Simulation summary

At the PBE0-D3(BJ)//ωB97X-D3(BJ) level, the gas-phase oxidative addition NbCp(CO)3 + NH3 → NbH(NH2)Cp(CO)3 (remark: the same calculation in ωB97M-V missed its lab check on transition metals' reaction enthalpies) shows a 298 K reaction enthalpy of -27.0 kJ mol⁻¹. At the r2SCAN-D4//ωB97X-D3(BJ) level, the gas-phase protolysis Ni(acac)2 + HCl → Ni(acac)Cl + Hacac (Hacac: acetylacetone (enol), acac: acetylacetonate) (remark: the same calculation in ωB97M-V missed its lab check on transition metals' reaction enthalpies; a ground state's spin is unsure) shows a 298 K reaction enthalpy of 27.4 kJ mol⁻¹. According to r2SCAN-D4//ωB97X-D3(BJ), the gas-phase protolysis Pt(MeCp)(CH3)3 + N2H4 → Pt(NH2NH)(MeCp)(CH3)2 + CH4 (remark: the same calculation in ωB97M-V missed its lab check on transition metals' reaction enthalpies) has a 298 K reaction enthalpy of -21.9 kJ mol⁻¹. According to PBE0-D3(BJ), the gas-phase reaction RuH2(PF3)4 + NH3 → RuH(NH2)(PF3)4 + H2 (remark: not checked against measurements; a species has a lower, rearranged form) has a ΔH_298K for the reaction of 192.3 kJ mol⁻¹ and an entropy of reaction, ΔS_rxn (T = 298 K, P = 1 bar) of -32 J/(mol K). According to CCSD(T)//PBE0-D3(BJ), the gas-phase reaction TiBr4 + HF → TiFBr3 + HBr (remark: not checked against measurements) has a ΔH_298K for the reaction of -10.0 kJ mol⁻¹. At the PBE0-D3(BJ) level, the gas-phase reaction Ir(C5Me5)(chd) + H2 → IrH(chd) + C5Me5H (chd: 1,3-cyclohexadiene) (remark: not checked against measurements) shows a ΔH_298K for the reaction of 256.3 kJ mol⁻¹ and an entropy of reaction, ΔS_rxn (T = 298 K, P = 1 bar) of 88 J/(mol K). According to r2SCAN-D4//PBE0-D3(BJ), the gas-phase reaction Al(CH3CH(CH2)CH3)2(hfac) → Al(CH3CH(CH2)CH3)(hfac) + CH3CH(CH2)CH3 (hfac: hexafluoroacetylacetonate) (remark: not checked against measurements) has a ΔH_298K of reaction of 211.7 kJ mol⁻¹. According to PW6B95-D3(BJ)//ωB97X-D3(BJ), the gas-phase silylation MoH2Cp2 + SiH4 → MoH(SiH3)Cp2 + H2 (remark: not checked against measurements) has a 298 K reaction enthalpy of -33.4 kJ mol⁻¹. According to r2SCAN-D4//ωB97X-D3(BJ), the gas-phase reaction MoCl5 + SiH3OSiOSiH3 → Mo(SiCl(OSiH3)2)Cl4 (second reactant: a molecular model of a twofold Si, which is a silylene; surface modeled: silica) (remark: not checked against measurements; the new group bends back onto the metal, which a surface may not allow) has a 298 K reaction enthalpy of -216.0 kJ mol⁻¹. According to ωB97M(2)//PBE0-D3(BJ), the gas-phase reaction Ru(acac)3 + HF → RuF(acac)2 + Hacac (acac: acetylacetonato) (remark: not checked against measurements) has a ΔH_298K for the reaction of 139.1 kJ mol⁻¹. At the r2SCAN-D4//ωB97X-D3(BJ) level, the gas-phase silylation WH2Cp2 + SiH4 → WH2(SiH3)Cp + CpH (remark: not checked against measurements; a ground state's spin is unsure; strong spin-orbit coupling is left out) shows a 298 K reaction enthalpy of 294.6 kJ mol⁻¹. According to PBE0-D3(BJ), the gas-phase reaction GeH4 + NH3 → GeH3(NH2) + H2 (remark: not checked against measurements) has a ΔH_298K for the reaction of 22.8 kJ mol⁻¹ and an entropy of reaction, ΔS_rxn (T = 298 K, P = 1 bar) of -4 J/(mol K). According to CCSD(T)//PBE0-D3(BJ), the gas-phase reaction AlMeCl2 + HF → AlFCl2 + CH4 has a ΔH_298K for the reaction of -165.9 kJ mol⁻¹. According to ωB97M-V//ωB97X-D3(BJ), the gas-phase reaction Ru(cyclo[CHCHCHCHN])(EtCp) + Si(NH2)4 → Ru(EtCp)(NH2) + Si(NH2)3(cyclo[NCHCHCHCH]) (second reactant: a molecular model of an amino group; surface modeled: silicon nitride) (remark: not checked against measurements) has a 298 K reaction enthalpy of 196.5 kJ mol⁻¹, a ΔG_rxn (100 °C, 1 bar) of 182.9 kJ mol⁻¹, a ΔG_rxn (200 °C, 1 bar) of 179.7 kJ mol⁻¹, a ΔG_rxn (300 °C, 1 bar) of 176.6 kJ mol⁻¹ and a ΔG_rxn (400 °C, 1 bar) of 173.6 kJ mol⁻¹. At the ωB97M(2)//PBE0-D3(BJ) level, the gas-phase reaction Ir(allyl)(chd) + H2 → IrH(chd) + propene (chd: 1,3-cyclohexadiene) (remark: not checked against measurements) shows a ΔH_298K for the reaction of 115.5 kJ mol⁻¹. According to PBE0-D3(BJ)//ωB97X-D3(BJ), the gas-phase ligand exchange Ru(CH3)Cp(CO)2 + BH3 → RuHCp(CO)2 + BH2CH3 (remark: not checked against measurements) has a 298 K reaction enthalpy of -88.2 kJ mol⁻¹. At the ωB97M-V//PBE0-D3(BJ) in PySCF level, the gas-phase reaction Hhfac → CF3CCC(CF3)O + H2O (Hhfac: hexafluoroacetylacetone (enol), hfac: hexafluoroacetylacetonate) (remark: not checked against measurements) shows a ΔH_298K of reaction of 208.0 kJ mol⁻¹. At the r2SCAN-D4//ωB97X-D3(BJ) level, the gas-phase silylation Cu(P(CH3)3)Cp + SiH4 → Cu(P(CH3)3)(SiH3) + CpH (remark: not checked against measurements) shows a 298 K reaction enthalpy of 91.4 kJ mol⁻¹. At the rev-vdW-DF2//PBE0-D3(BJ) level, the gas-phase reaction MoH2Cp2 → MoH2Cp + Cp (remark: not checked against measurements; a ground state's spin is unsure) shows a ΔH_298K of reaction of 517.2 kJ mol⁻¹. At the ωB97M-V//PBE0-D3(BJ) level, the gas-phase reaction Mo(NtBu)2H(StBu) → Mo(NtBu)2 + tBuSH (remark: not checked against measurements; a ground state's spin is unsure) shows a ΔH_298K for the reaction of 286.6 kJ mol⁻¹, a Gibbs free energy change of the reaction at 298 K and 1 bar of 228 kJ mol⁻¹, a Gibbs free energy change of the reaction at 500 K and 1 bar of 184 kJ mol⁻¹ and a Gibbs free energy change of the reaction at 700 K and 1 bar of 142 kJ mol⁻¹. At the r2SCAN-D4//ωB97X-D3(BJ) level, the vapor-phase exchange reaction of ScBr3 with SiH3N(CH3)2 yielding Sc(N(CH3)2)Br2 and SiH3Br (remark: not checked against measurements) shows a 298 K reaction enthalpy of 37.6 kJ mol⁻¹. At the PW6B95-D3(BJ)//ωB97X-D3(BJ) level, the gas-phase ligand exchange VOCl3 + Al(CH3)3 → VO(CH3)Cl2 + Al(CH3)2Cl (remark: not checked against measurements) shows a 298 K reaction enthalpy of -52.2 kJ mol⁻¹. At the r2SCAN-D4//ωB97X-D3(BJ) level, the formation of [IrH(SiH3)(acac)(CO)] by gas-phase oxidative addition of SiH4 to [Ir(acac)(CO)] (acac: acetylacetonate) (remark: the same calculation in ωB97M-V missed its lab check on transition metals' reaction enthalpies) shows a 298 K reaction enthalpy of -255.3 kJ mol⁻¹. At the PBE0-D3(BJ) level, the gas-phase reaction Sb(NMe2)3 + HF → SbF(NMe2)2 + HNMe2 (remark: not checked against measurements) shows a ΔH_298K for the reaction of -65.1 kJ mol⁻¹ and an entropy of reaction, ΔS_rxn (T = 298 K, P = 1 bar) of 43 J/(mol K). According to ωB97M-V//ωB97X-D3(BJ), the gas-phase reaction HfI4 + Si(OH)(OSiH3)3 → Hf(OSi(OSiH3)3)I3 + HI (second reactant: a molecular model of a lone silanol; surface modeled: silica) (remark: not checked against measurements) has a 298 K reaction enthalpy of -42.5 kJ mol⁻¹, a ΔG_rxn (100 °C, 1 bar) of -26.1 kJ mol⁻¹, a ΔG_rxn (200 °C, 1 bar) of -21.7 kJ mol⁻¹, a ΔG_rxn (300 °C, 1 bar) of -17.4 kJ mol⁻¹ and a ΔG_rxn (400 °C, 1 bar) of -13.1 kJ mol⁻¹. According to rev-vdW-DF2//PBE0-D3(BJ), the gas-phase reaction AlH(CH3)Cl → Al(CH3)Cl + H (remark: not checked against measurements) has a ΔH_298K of reaction of 340.1 kJ mol⁻¹. At the r2SCAN-D4//PBE0-D3(BJ) level, the gas-phase reaction Si2H6 → SiH2 + SiH4 shows a ΔH_298K for the reaction of 248.5 kJ mol⁻¹. At the r2SCAN-D4//PBE0-D3(BJ) level, the gas-phase reaction VH4 + H2O → VH3(OH) + H2 (remark: not checked against measurements) shows a ΔH_298K for the reaction of -192.6 kJ mol⁻¹. At the PBE0-D3(BJ) level, the gas-phase reaction SbI3 + NH3 → SbI2(NH2) + HI (remark: not checked against measurements) shows a ΔH_298K for the reaction of 96.2 kJ mol⁻¹ and an entropy of reaction, ΔS_rxn (T = 298 K, P = 1 bar) of 18 J/(mol K). At the ωB97M-V//PBE0-D3(BJ) level, the gas-phase reaction Ge(OMe)2 → GeH(OMe) + HCHO (remark: not checked against measurements) shows a ΔH_298K for the reaction of 191.2 kJ mol⁻¹, a Gibbs free energy change of the reaction at 298 K and 1 bar of 147 kJ mol⁻¹, a Gibbs free energy change of the reaction at 500 K and 1 bar of 116 kJ mol⁻¹ and a Gibbs free energy change of the reaction at 700 K and 1 bar of 85 kJ mol⁻¹. At the r2SCAN-D4//PBE0-D3(BJ) level, the gas-phase reaction ZnMe(OiPr) → ZnMe(OH) + propene (remark: not checked against measurements) shows a ΔH_298K for the reaction of 60.9 kJ mol⁻¹. According to CCSD(T)//PBE0-D3(BJ), the gas-phase reaction TiF4 → TiF3 + F has a ΔH_298K of reaction of 552.2 kJ mol⁻¹.